Calculated properties

## BeZn3S4 (P-43m)
HSE06 results
remark: doubtful: it includes the strain energy of another functional's geometry
alloy formation enthalpy from the F-43m parent compounds ZnS and BeS: 23.76 meV/atom